Computed values

At the r2SCAN level, a Zn atom (bonded to 4 O; 3.80 Å from the defect) at interstitial H (charge -1; as H on metal; nearest metals Zn at 1.8 Å, In at 1.9 Å, In at 2.8 Å, Ga at 2.8 Å and In at 3.1 Å) in low-density non-crystalline InGaZnO4 (mass density 5.24 g/cm³) (remark: such values missed their lab check; a learned potential made the glass; usually not the lowest form at this charge) shows a quadrupole coupling C_Q of ⁶⁷Zn of 25.9 MHz and a field-gradient asymmetry η of 0.42. According to HSE06 on r2SCAN geometries, a Zn atom (bonded to 4 O at 1.93 to 2.35 Å) in a-InGaZnO (In:Ga:Zn = 1:2:1) (defect-free, quenched sample 1) (remark: such values missed their lab check; a learned potential made the glass) has a quadrupole coupling C_Q of ⁶⁷Zn of 38.5 MHz. At the r2SCAN level, a Zn atom (bonded to 4 O at 1.93 to 2.05 Å) (the 2nd highest in coupling of 3 such) in amorphous In-Zn oxide (In:Zn = 1:5) (defect-free, quenched sample 2) (remark: such values missed their lab check; a learned potential made the glass) shows a quadrupole coupling C_Q of ⁶⁷Zn of 19.5 MHz and a field-gradient asymmetry η of 0.60. At the HSE06 on r2SCAN geometries level, a Zn atom (bonded to 4 O at 1.96 to 2.00 Å) (the highest in coupling of 3 such) in amorphous In-Zn oxide (In:Zn = 1:2) (defect-free, quenched sample 1) (remark: such values missed their lab check; a learned potential made the glass) shows a quadrupole coupling C_Q of ⁶⁷Zn of 23.1 MHz. According to HSE06 on r2SCAN geometries, a Zn atom (neighbours O at 1.91, 1.94, 2.00 and 2.03 Å; nearest metal Ga at 2.90 Å; 2.27 Å from the defect) at an O vacancy (charge +2; the missing O was bonded to 1 In and 2 Zn; nearest metals Zn at 2.2 Å, Zn at 2.3 Å, In at 2.4 Å, Zn at 3.1 Å and In at 3.1 Å) in a-InGaZnO (In:Ga:Zn = 2:1:3) (remark: such values missed their lab check; a learned potential made the glass) has a quadrupole coupling C_Q of ⁶⁷Zn of 35.5 MHz and a field-gradient asymmetry η of 0.52. At the LAK on r2SCAN geometries level, a Zn atom (bonded to 4 O; to 3 O without the defect; 3.30 Å from the defect) at an O vacancy (charge +2; the missing O was bonded to 2 Ga and 1 Zn; nearest metals Ga at 1.7 Å, Zn at 1.9 Å, Ga at 1.9 Å, Zn at 3.3 Å and In at 3.3 Å) in a-InGaZnO (In:Ga:Zn = 1:1:2) (remark: such values missed their lab check; a learned potential made the glass; the structure isn't a minimum in HSE06; includes a lasting rearrangement of the glass) shows a quadrupole coupling C_Q of ⁶⁷Zn of 11.4 MHz. According to HSE06 on r2SCAN geometries, a Zn atom (bonded to 5 O; 3.84 Å from the defect) at an O vacancy (charge +2; the missing O was bonded to 1 Ga and 3 Zn; nearest metals Zn at 1.8 Å, Zn at 2.3 Å, Zn at 2.3 Å, Ga at 2.3 Å and Ga at 3.2 Å) in a-InGaZnO (In:Ga:Zn = 1:1:4) (remark: such values missed their lab check; a learned potential made the glass; includes a lasting rearrangement of the glass) has a quadrupole coupling C_Q of ⁶⁷Zn of 24.1 MHz. According to LAK on r2SCAN geometries, a Zn atom (bonded to 5 O; 2.59 Å from the defect) at interstitial H (charge -1; as a hydroxyl; nearest metals Ga at 2.4 Å, Zn at 2.6 Å, Ga at 2.6 Å, Ga at 2.6 Å and In at 2.9 Å) in a-InGaZnO (In:Ga:Zn = 2:1:1) (remark: such values missed their lab check; a learned potential made the glass; the structure isn't a minimum in HSE06; metals trap two of the electrons, and in HSE06 such forms are almost never as stable as charge +1; includes a lasting rearrangement of the glass) has a quadrupole coupling C_Q of ⁶⁷Zn of -25.9 MHz. According to HSE06 on r2SCAN geometries, a Zn atom (bonded to 4 O; 2.91 Å from the defect) at interstitial H (charge -1; as a hydroxyl; nearest metals Zn at 2.3 Å, Zn at 2.4 Å, Zn at 2.5 Å, Zn at 2.7 Å and Zn at 2.9 Å) in amorphous In-Zn oxide (In:Zn = 1:3) (remark: such values missed their lab check; a learned potential made the glass; it may ionize in a larger cell; metals trap two of the electrons, and in HSE06 such forms are almost never as stable as charge +1; includes a lasting rearrangement of the glass) has a quadrupole coupling C_Q of ⁶⁷Zn of 27.5 MHz. According to r2SCAN, a Zn atom (bonded to 4 O at 1.86 to 2.19 Å) in amorphous In-Ga-Zn oxide (In:Ga:Zn = 5:1:6) (defect-free, quenched sample 1) (remark: such values missed their lab check; a learned potential made the glass) has a quadrupole coupling C_Q of ⁶⁷Zn of 36.7 MHz and a field-gradient asymmetry η of 0.49. At the r2SCAN with semicore states level, a Zn atom (bonded to 5 O at 1.99 to 2.17 Å) in a-InGaZnO (In:Ga:Zn = 2:1:2) (defect-free, quenched sample 3) (remark: such values missed their lab check; a learned potential made the glass) shows a quadrupole coupling C_Q of ⁶⁷Zn of -10.8 MHz. At the HSE06 on r2SCAN geometries level, a Zn atom (with a share of the trapped electrons; neighbours O at 1.94, 2.00 and 2.16 Å; nearest metal Zn at 2.54 Å; 3.7 Å from the defect) at interstitial H (charge -1; as a hydroxyl; nearest metals Zn at 2.4 Å, Zn at 2.4 Å, Zn at 2.6 Å, Zn at 2.6 Å and Zn at 3.3 Å) in amorphous Ga-Zn oxide (Ga:Zn = 1:5) (remark: such values missed their lab check; a learned potential made the glass; it may ionize in a larger cell; metals trap two of the electrons, and in HSE06 such forms are almost never as stable as charge +1; includes a lasting rearrangement of the glass) shows a quadrupole coupling C_Q of ⁶⁷Zn of 19.5 MHz and a field-gradient asymmetry η of 0.87. According to r2SCAN, a Zn atom (bonded to 4 O at 1.92 to 2.06 Å) in a-InGaZnO (In:Ga:Zn = 1:3:2) (defect-free, quenched sample 4) (remark: such values missed their lab check; a learned potential made the glass) has a quadrupole coupling C_Q of ⁶⁷Zn of 10.9 MHz and a field-gradient asymmetry η of 0.28. At the HSE06 on r2SCAN geometries level, a Zn atom (bonded to 4 O; 2.85 Å from the defect) at interstitial H (charge +1; as a hydroxyl; nearest metals Zn at 2.4 Å, Ga at 2.5 Å, Zn at 2.6 Å, Zn at 2.8 Å and Zn at 2.9 Å) in amorphous In-Ga-Zn oxide (In:Ga:Zn = 1:3:6) (remark: such values missed their lab check; a learned potential made the glass) shows a quadrupole coupling C_Q of ⁶⁷Zn of 30.1 MHz. At the r2SCAN level, a Zn atom (bonded to 4 O; 3.13 Å from the defect) at an O vacancy (charge +2; the missing O was bonded to 2 In, 1 Ga and 1 Zn; nearest metals Zn at 2.0 Å, In at 2.2 Å, Ga at 2.3 Å, In at 2.6 Å and Zn at 3.1 Å) in a-InGaZnO (In:Ga:Zn = 4:2:3) (remark: such values missed their lab check; a learned potential made the glass) shows a quadrupole coupling C_Q of ⁶⁷Zn of -15.7 MHz and a field-gradient asymmetry η of 0.80. At the r2SCAN with semicore states level, a Zn atom (bonded to 4 O at 1.91 to 2.04 Å) in a-InGaZnO (In:Ga:Zn = 1:4:1) (defect-free, quenched sample 2) (remark: such values missed their lab check; a learned potential made the glass) shows a quadrupole coupling C_Q of ⁶⁷Zn of 26.6 MHz. According to r2SCAN, a Zn atom (bonded to 4 O; to 3 O without the defect; 3.50 Å from the defect) at an O vacancy (charge +2; the missing O was bonded to 2 Ga and 1 Zn; nearest metals Ga at 1.9 Å, Ga at 2.0 Å, Zn at 2.2 Å, Zn at 3.1 Å and Ga at 3.2 Å) in amorphous oxide of Ga and Zn in the atomic ratio 1:1 (remark: such values missed their lab check; a learned potential made the glass; the sign means little, as η is near 1) has a quadrupole coupling C_Q of ⁶⁷Zn of -31.6 MHz and a field-gradient asymmetry η of 0.96.